{"compound": "low-density non-crystalline InGaZnO4 (mass density 5.24 g/cm³)", "system": "O atom (bonded to 2 In and 1 Ga at 1.83 to 2.19 Å), quenched, defect-free, sample ID 4", "method": "r2SCAN meta-GGA", "remark": "such values missed their lab check; a learned potential made the glass", "quadrupole coupling C_Q of ¹⁷O [MHz]": 3.31, "field-gradient asymmetry η": 0.64}